First-principles data

formula; functional; remark; (+/0) defect level above the top of the valence band [eV]; (+/0) defect level below the bottom of the conduction band [eV]; position of the +1/0 defect transition level relative to E_vac [eV]; (0/-) defect level above the top of the valence band [eV]; (0/-) defect level below the bottom of the conduction band [eV]; position of the 0/-1 defect transition level relative to E_vac [eV]
OH on Te's site in free-standing monolayer 2H-WTe2; rev-vdW-DF2; "the same atoms are lower as another defect; such values missed their lab check"; 0.56; 0.53; -4.33; 1.12; -0.02; -3.78